Simulation summary

## non-crystalline In–Ga–Zn oxide with [In]:[Ga]:[Zn] = 1:3:2, O atom (bonded to 2 Ga and 2 Zn; to 2 Ga and 1 Zn without the defect; 3.13 Å from the defect) at an O vacancy holding one H (charge -1; as H on metal; the missing O was bonded to 1 In, 1 Ga and 1 Zn; nearest metals Zn at 1.8 Å, In at 2.3 Å, Ga at 2.8 Å, Zn at 3.2 Å and Ga at 3.5 Å)
HSE06 on r²SCAN geometries results
remark: such values missed their lab check; a learned potential made the glass; metals trap two of the electrons, and in HSE06 such forms are almost never as stable as charge +1; includes a lasting rearrangement of the glass
quadrupole coupling C_Q of ¹⁷O: 4.44 MHz

## amorphous In-Ga-Zn oxide (In:Ga:Zn = 2:1:3), O atom (bonded to 3 In and 1 Zn; 2.70 Å from the defect) at interstitial H (charge -1; as H on metal; nearest metals Zn at 1.6 Å, Zn at 1.9 Å, Zn at 2.1 Å, Zn at 2.3 Å and Zn at 3.0 Å)
HSE06 on r²SCAN geometries results
remark: such values missed their lab check; a learned potential made the glass; usually not the lowest form at this charge
quadrupole coupling C_Q of ¹⁷O: 1.83 MHz

## amorphous InZnO_x (In/Zn = 5/1), O atom (bonded to 4 In at 2.14 to 2.28 Å), defect-free, quenched sample 2
HSE06 on r²SCAN geometries results
remark: such values missed their lab check; a learned potential made the glass
quadrupole coupling C_Q of ¹⁷O: -2.91 MHz

## amorphous InZnO_x (In/Zn = 1/5), O atom (bonded to 1 In and 4 Zn; 2.63 Å from the defect) at interstitial H (charge -1; as H on metal; nearest metals Zn at 1.6 Å, Zn at 1.7 Å, Zn at 2.7 Å, Zn at 2.8 Å and In at 2.8 Å)
HSE06 on r²SCAN geometries results
remark: such values missed their lab check; a learned potential made the glass; usually not the lowest form at this charge
quadrupole coupling C_Q of ¹⁷O: -1.91 MHz

## non-crystalline In–Ga–Zn oxide with [In]:[Ga]:[Zn] = 5:1:6, O atom (bonded to 2 In, 1 Ga and 1 Zn; 3.32 Å from the defect) at an O vacancy (charge +2; the missing O was bonded to 4 In; nearest metals In at 1.8 Å, In at 2.2 Å, In at 2.2 Å, In at 2.8 Å and In at 3.6 Å)
LAK on r²SCAN geometries results
remark: such values missed their lab check; a learned potential made the glass; includes a lasting rearrangement of the glass
quadrupole coupling C_Q of ¹⁷O: -3.20 MHz

## non-crystalline In–Ga–Zn oxide with [In]:[Ga]:[Zn] = 3:1:1, O atom (bonded to 2 In, 1 Ga and 1 Zn; 3.70 Å from the defect) at interstitial H (charge -1; as H on metal; nearest metals Zn at 1.7 Å, In at 1.9 Å, Zn at 2.3 Å, In at 2.7 Å and In at 3.3 Å)
HSE06 on r²SCAN geometries results
remark: such values missed their lab check; a learned potential made the glass; usually not the lowest form at this charge; includes a lasting rearrangement of the glass
quadrupole coupling C_Q of ¹⁷O: 2.70 MHz

## non-crystalline In–Ga–Zn oxide with [In]:[Ga]:[Zn] = 2:1:2, O atom (bonded to 2 Ga and 1 Zn; 2.57 Å from the defect) at interstitial H (charge -1; as a hydroxyl; nearest metals Zn at 2.5 Å, In at 2.7 Å, Ga at 2.7 Å, Ga at 2.9 Å and Ga at 3.0 Å)
HSE06 on r²SCAN geometries results
remark: such values missed their lab check; a learned potential made the glass; it may ionize in a larger cell; metals trap two of the electrons, and in HSE06 such forms are almost never as stable as charge +1; includes a lasting rearrangement of the glass
quadrupole coupling C_Q of ¹⁷O: 4.96 MHz

## low-density amorphous structure of InGaZnO₄ at 5.53 grams per cubic centimetre, O atom (bonded to 2 Ga and 1 Zn; 2.72 Å from the defect) at interstitial H (charge -1; as H on metal; nearest metals Zn at 1.6 Å, Zn at 2.0 Å, Zn at 2.6 Å, Ga at 3.1 Å and Ga at 3.2 Å)
LAK on r²SCAN geometries results
remark: such values missed their lab check; a learned potential made the glass; usually not the lowest form at this charge
quadrupole coupling C_Q of ¹⁷O: -4.92 MHz

## amorphous In-Ga oxide (In:Ga = 3:1), O atom (bonded to 2 In and 1 Ga; 2.80 Å from the defect) at an O vacancy holding two H (charge 0; as two H on metals; the missing O was bonded to 1 In and 2 Ga; nearest metals Ga at 1.8 Å, In at 2.2 Å, Ga at 2.5 Å, Ga at 2.9 Å and Ga at 3.5 Å)
LAK on r²SCAN geometries results
remark: such values missed their lab check; a learned potential made the glass
quadrupole coupling C_Q of ¹⁷O: 4.14 MHz

## a-Ga₂O₃, O atom (bonded to 3 Ga; 3.89 Å from the defect) at an O vacancy (charge +2; the missing O was bonded to 2 Ga; nearest metals Ga at 2.4 Å, Ga at 2.7 Å, Ga at 3.0 Å, Ga at 3.3 Å and Ga at 3.5 Å)
r2SCAN meta-GGA results
remark: such values missed their lab check; a learned potential made the glass
quadrupole coupling C_Q of ¹⁷O: 5.08 MHz
field-gradient asymmetry η: 0.67

## amorphous In-Ga-Zn oxide (In:Ga:Zn = 1:1:2), O atom (bonded to 2 In and 2 Zn; 3.59 Å from the defect) at an O vacancy (charge 0; the missing O was bonded to 2 In and 2 Zn; nearest metals Zn at 1.7 Å, In at 2.0 Å, In at 2.1 Å, Zn at 2.4 Å and In at 3.2 Å)
r2SCAN meta-GGA results
remark: such values missed their lab check; a learned potential made the glass
quadrupole coupling C_Q of ¹⁷O: -2.06 MHz
field-gradient asymmetry η: 0.57

## non-crystalline In–Ga–Zn oxide with [In]:[Ga]:[Zn] = 1:3:6, O atom (bonded to 4 Zn; 3.16 Å from the defect) at an O vacancy (charge 0; the missing O was bonded to 1 Ga and 3 Zn; nearest metals Ga at 1.6 Å, Zn at 1.6 Å, Zn at 1.9 Å, Zn at 2.5 Å and Zn at 3.3 Å)
r2SCAN meta-GGA results
remark: such values missed their lab check; a learned potential made the glass
quadrupole coupling C_Q of ¹⁷O: 2.24 MHz
field-gradient asymmetry η: 0.86

## amorphous In-Ga-Zn oxide (In:Ga:Zn = 4:2:3), O atom (bonded to 2 In and 2 Zn; 3.28 Å from the defect) at interstitial H (charge +1; as a hydroxyl; nearest metals Ga at 2.5 Å, In at 2.5 Å, In at 2.6 Å, Ga at 2.7 Å and In at 2.8 Å)
r2SCAN meta-GGA results
remark: such values missed their lab check; a learned potential made the glass
quadrupole coupling C_Q of ¹⁷O: 1.95 MHz
field-gradient asymmetry η: 0.70

## amorphous In-Ga-Zn oxide (In:Ga:Zn = 1:4:1), O atom (bonded to 1 In and 2 Ga; 2.62 Å from the defect) at an O vacancy (charge +2; the missing O was bonded to 1 In and 2 Ga; nearest metals Ga at 2.1 Å, Ga at 2.3 Å, Ga at 2.5 Å, In at 2.9 Å and Ga at 2.9 Å)
LAK on r²SCAN geometries results
remark: such values missed their lab check; a learned potential made the glass
quadrupole coupling C_Q of ¹⁷O: 4.59 MHz

## non-crystalline In–Ga–Zn oxide with [In]:[Ga]:[Zn] = 4:1:1, O atom (bonded to 3 In and 1 Zn; 2.88 Å from the defect) at interstitial H (charge +1; as a hydroxyl; nearest metals Zn at 2.2 Å, Zn at 2.3 Å, In at 2.7 Å, In at 2.7 Å and In at 2.8 Å)
r2SCAN meta-GGA results
remark: such values missed their lab check; a learned potential made the glass; includes a lasting rearrangement of the glass; the sign means little, as η is near 1
quadrupole coupling C_Q of ¹⁷O: 2.01 MHz
field-gradient asymmetry η: 1

## amorphous In-Zn oxide (In:Zn = 1:3), O atom (bonded to 1 In and 3 Zn at 1.89 to 2.41 Å), defect-free, quenched sample 4
r2SCAN meta-GGA results
remark: such values missed their lab check; a learned potential made the glass; the sign means little, as η is near 1
quadrupole coupling C_Q of ¹⁷O: -1.36 MHz
field-gradient asymmetry η: 0.92

## a-In₂O₃, O atom (bonded to 4 In; 3.11 Å from the defect) at an O vacancy holding one H (charge -1; as H on metal; the missing O was bonded to 3 In; nearest metals In at 2.1 Å, In at 2.4 Å, In at 2.5 Å, In at 3.2 Å and In at 3.6 Å)
r2SCAN meta-GGA results
remark: such values missed their lab check; a learned potential made the glass; it may ionize in a larger cell; metals trap two of the electrons, and in HSE06 such forms are almost never as stable as charge +1; includes a lasting rearrangement of the glass; the sign means little, as η is near 1
quadrupole coupling C_Q of ¹⁷O: 1.56 MHz
field-gradient asymmetry η: 0.94

## amorphous InZnO_x (In/Zn = 1/2), O atom (bonded to 1 In and 3 Zn at 1.91 to 2.12 Å), defect-free, quenched sample 2
r2SCAN meta-GGA results
remark: such values missed their lab check; a learned potential made the glass
quadrupole coupling C_Q of ¹⁷O: 2.24 MHz
field-gradient asymmetry η: 0.73

## amorphous In-Ga oxide (In:Ga = 1:5), O atom (bonded to 1 In and 2 Ga; to 3 Ga without the defect; 4.00 Å from the defect) at interstitial H (charge -1; as a hydroxyl; nearest metals Ga at 2.5 Å, Ga at 2.5 Å, Ga at 2.7 Å, Ga at 3.0 Å and Ga at 3.1 Å)
LAK on r²SCAN geometries results
remark: such values missed their lab check; a learned potential made the glass; metals trap two of the electrons, and in HSE06 such forms are almost never as stable as charge +1; includes a lasting rearrangement of the glass
quadrupole coupling C_Q of ¹⁷O: -4.01 MHz

## amorphous InGaO_x (In/Ga = 1/2), O atom (bonded to 3 In and 1 Ga at 1.94 to 2.36 Å), defect-free, quenched sample 1
r2SCAN meta-GGA results
remark: such values missed their lab check; a learned potential made the glass; the sign means little, as η is near 1
quadrupole coupling C_Q of ¹⁷O: -2.81 MHz
field-gradient asymmetry η: 0.98

## amorphous In-Ga-Zn oxide (In:Ga:Zn = 2:1:1), O atom (bonded to 2 In and 2 Zn; 3.28 Å from the defect) at interstitial H (charge +1; as a hydroxyl; nearest metals In at 2.6 Å, In at 2.8 Å, Ga at 2.8 Å, In at 2.9 Å and Ga at 3.1 Å)
r2SCAN meta-GGA results
remark: such values missed their lab check; a learned potential made the glass
quadrupole coupling C_Q of ¹⁷O: -2.35 MHz
field-gradient asymmetry η: 0.85

## non-crystalline In–Ga–Zn oxide with [In]:[Ga]:[Zn] = 5:1:3, O atom (bonded to 1 In, 1 Ga and 2 Zn; 3.48 Å from the defect) at interstitial H (charge +1; as a hydroxyl; nearest metals In at 2.5 Å, In at 2.7 Å, Zn at 2.8 Å, In at 2.9 Å and In at 3.0 Å)
r2SCAN meta-GGA results
remark: such values missed their lab check; a learned potential made the glass; the sign means little, as η is near 1
quadrupole coupling C_Q of ¹⁷O: 2.07 MHz
field-gradient asymmetry η: 0.97

## amorphous InZnO_x (In/Zn = 2/1), O atom (bonded to 3 In and 1 Zn at 2.01 to 2.23 Å), defect-free, quenched sample 2
HSE06 on r²SCAN geometries results
remark: such values missed their lab check; a learned potential made the glass
quadrupole coupling C_Q of ¹⁷O: -2.09 MHz

## non-crystalline In–Ga–Zn oxide with [In]:[Ga]:[Zn] = 10:1:1, O atom (bonded to 3 In and 1 Zn; 3.55 Å from the defect) at an O vacancy holding two H (charge +2; as one H on metal and a hydroxyl; the missing O was bonded to 2 In, 1 Ga and 1 Zn; nearest metals In at 2.1 Å, Zn at 2.2 Å, In at 2.2 Å, Ga at 2.4 Å and Ga at 3.7 Å)
LAK on r²SCAN geometries results
remark: such values missed their lab check; a learned potential made the glass
quadrupole coupling C_Q of ¹⁷O: 2.58 MHz

## non-crystalline In–Ga–Zn oxide with [In]:[Ga]:[Zn] = 2:2:1, O atom (bonded to 3 Ga at 1.86 to 1.98 Å), defect-free, quenched sample 8
HSE06 on r²SCAN geometries results
remark: such values missed their lab check; a learned potential made the glass
quadrupole coupling C_Q of ¹⁷O: 4.59 MHz

## non-crystalline In–Ga–Zn oxide with [In]:[Ga]:[Zn] = 3:1:2, O atom (bonded to 3 In and 1 Zn; 3.99 Å from the defect) at interstitial H (charge +1; as a hydroxyl; nearest metals Zn at 2.4 Å, In at 2.5 Å, Ga at 2.6 Å, Ga at 2.9 Å and In at 2.9 Å)
LAK on r²SCAN geometries results
remark: such values missed their lab check; a learned potential made the glass; includes a lasting rearrangement of the glass
quadrupole coupling C_Q of ¹⁷O: -1.50 MHz

## non-crystalline In–Ga–Zn oxide with [In]:[Ga]:[Zn] = 1:1:4, O atom (bonded to 3 In and 1 Zn; 2.92 Å from the defect) at an O vacancy (charge 0; the missing O was bonded to 4 Zn; nearest metals Zn at 1.5 Å, Zn at 1.8 Å, Zn at 1.9 Å, Zn at 3.2 Å and Zn at 3.3 Å)
r2SCAN meta-GGA results
remark: such values missed their lab check; a learned potential made the glass
quadrupole coupling C_Q of ¹⁷O: 3.18 MHz
field-gradient asymmetry η: 0.55

## amorphous InGaO_x (In/Ga = 1/1), O atom (bonded to 1 In and 2 Ga; 3.18 Å from the defect) at interstitial H (charge +1; as a hydroxyl; nearest metals Ga at 2.4 Å, In at 2.7 Å, Ga at 2.8 Å, In at 2.9 Å and In at 3.1 Å)
LAK on r²SCAN geometries results
remark: such values missed their lab check; a learned potential made the glass; includes a lasting rearrangement of the glass
quadrupole coupling C_Q of ¹⁷O: 3.65 MHz

## non-crystalline In–Ga–Zn oxide with [In]:[Ga]:[Zn] = 3:2:1, O atom (bonded to 1 In, 1 Ga and 1 Zn; 3.24 Å from the defect) at an O vacancy (charge 0; the missing O was bonded to 3 In and 1 Ga; nearest metals Ga at 1.4 Å, In at 1.8 Å, In at 2.3 Å, In at 2.9 Å and Ga at 3.7 Å)
HSE06 on r²SCAN geometries results
remark: such values missed their lab check; a learned potential made the glass; the structure isn't a minimum in HSE06
quadrupole coupling C_Q of ¹⁷O: 5.20 MHz